We ran DFT-PBEsol on Sc3TiIr4 [P4/mmm] (remark: doubtful) and found that its dimensionless electron–phonon coupling λ_el-ph is 0.281.